| Compound | Space group | System | Theory | Remark | Result | lab value |
|---|---|---|---|---|---|---|
| Sn2AsTe | R3m | Ge substituting for As, 1 in 7 | PET-MAD-S 1.6 (machine-learned potential) | - | substitution energy 0.7 eV | - |
| Al3Au2Hf2RhZr | Amm2, No. 38 | Ta_{Zr}, 1 in every 4 substituted | DFT-PBEsol | - | density of states within about 0.4 eV of the Fermi level 0.518 states/eV per atom | - |
| RuSeSn | P21/c, No. 14 | (001)-oriented surface, 8.8-Å-thick slab | DFT-r2SCAN | - | surface energy 0.8 J/m2 | - |
| AlPtTh | P31m, No. 157 | Vac_{Pt}⁰ (9-fold site), supercell size: 54 atoms | DFT-HSE06 | - | density of states within about 0.4 eV of the Fermi level 0.393 states/eV per atom | - |
| IrNb3 | Pm-3n, No. 223 | Ga_{Ir}, 1 in every 8 substituted | DFT-r2SCAN | - | lattice constant a 5.149 Å; mean distance from the doped site to its 12 nearest neighbours 2.876 Å; change in volume per atom -0.061 % | - |
| MgZn2Te3 | Cmc21 | neutral Zn vacancy (site 1 of 2), 24-atom cell | r2SCAN+rVV10 | doubtful: the moment doesn't fit the electron count, so bands are partly filled on this k-mesh | net spin moment of the cell 1.44 μB; largest spin moment on one atom 0.218 μB | - |
| CdPbRb2 | Cmcm, No. 63 | In_{Pb}, 1 in every 8 substituted | DFT (LDA) | doubtful: the result may have an error that comes from the set-up or the analysis | largest spin moment on one atom 0.000 μB | - |
| CoNi2InSb | P-6m2 | - | SCAN+rVV10 | - | density of states within about 0.2 eV of the Fermi level 0.860 states/eV per atom | - |
| ilmenite magnesium metatitanate | - | Pd_{Ti}, 1 in every 8 substituted | r2SCAN+rVV10 | - | calculated widest gap near the Fermi level 2.625 eV; calculated gap between filled and empty levels 2.625 eV | undoped MgTiO3 (geikielite, R-3): band gap = 3.7 eV |
| F3Li2Rb | I4/mmm, No. 139 | Vac_{F}⁰ (4-fold site), 30-atom supercell, referenced to the pure elements | DFT-PBEsol | - | defect formation energy 6.7 eV | - |
| ordered Mg0.25Cd0.25Zn0.5O | I-4, No. 82 | As_{O}, 1 in every 16 substituted | DFT-PBEsol | doubtful | net spin moment of the cell 0.324 μB; largest spin moment on one atom 0.102 μB | - |
| Nb2Sn | I4/mmm | - | DFT-PBEsol | - | density of states within about 0.2 eV of the Fermi level 0.502 states/eV per atom; mean Fermi velocity 4.465 10⁵ m/s; shear modulus (Hill average) 85.40 GPa; Young's modulus (Hill average) 218.7 GPa; elastic constant C11 249.5 GPa; elastic constant C12 129.2 GPa | - |